First-principles data

With rev-vdW-DF2, we obtain for Mo4S2SeTe5 [Pm] an E_f of -0.47 eV per atom.
Calculations on B2 Mn1 Ta1 [Amm2] with optB88-vdW (remark: doubtful: it includes the strain energy of another functional's geometry) yield an E_f of -0.52 eV per atom.
Calculations on Na2 Nb1 O6 Ta1 [R3] with DFT (LDA) yield a shear modulus (VRH average) of 75.44 GPa, a polycrystalline Young's modulus (Hill) of 193.1 GPa, a stiffness matrix element C11 of 263.3 GPa, a stiffness matrix element C12 of 86.57 GPa and a stiffness matrix element C13 of 95.15 GPa.
With SevenNet-l3i5 (machine-learned potential), we obtain for Ga3 N4 Ti1 [Pm-3m] an E_f of -0.38 eV per atom.
Calculations on Hg1 Se3 Te2 Zn4 [R3m] with Stillinger-Weber (force field) yield a lowest zone-centre optic mode frequency (negative when imaginary) of 30.70 cm^-1.
Calculations on Al2PSb [Cm] with PET-OMat-S (machine-learned potential) yield an E_f of 0.00 eV per atom.
With PW91, we obtain for ordered W0.5Mo0.5Co3 [P-6m2] (at a pressure of 2.5 GPa) a N(E) within ~0.2 eV of E_F of 0.728 states/eV per atom, a spin polarization near the Fermi level of -6.28 % and a maximum site-projected spin moment of 0.317 Bohr magnetons.
With DFT (r2SCAN), we obtain for Al1 C4 Si1 Zr6 [P-6m2] a N(E) within ~0.4 eV of E_F of 0.267 states/eV per atom.
With PBE+D3(BJ), we obtain for Bi1 F1 Li1 N1 [R3m] an E_f of -1.03 eV per atom.
With DFT (PBE), we obtain for cubic barium titanate (sheared by +5.4% between the [001] and [110] axes) (remark: doubtful) a hole effective mass (harmonic mean over directions) of 1.254 m_0.
With DFT (LDA), we obtain for In1 Nb1 S2 [P-6m2] (remark: doubtful) an average Fermi velocity of 4.465 10⁵ m/s.
With DFT (PBEsol), we obtain for chalcopyrite silver indium selenide (at a pressure of 1.5 GPa) a ΔV/V_0 of -2.552 %.
With SCAN, we obtain for a sheet of SnCdSSe a computed minimum direct energy gap of 0.879 eV.
Calculations on CsBaNiO3 [Cmce] with PBE+U yield a magnetic moment per atom of 0.00 μ_B/atom.
Experiment gives SiO2 (amorphous) an electronic permittivity of 2.098 (extrapolated from visible refractive index, refractive index dispersion) and a refractive index of 1.46 (glass). Calculations on SiO2 (silica) [P1] with DFT (PBEsol) yield a lowest zone-centre optic mode frequency (negative when imaginary) of 50.42 cm^-1, a one-third of the trace of the high-frequency dielectric tensor of 2.051 and a static refractive index n(0) averaged over directions of 1.432.
Calculations on B1 In1 Sb2 [R3m] with LAK yield a cell volume per atom of 27.8 Å3/atom.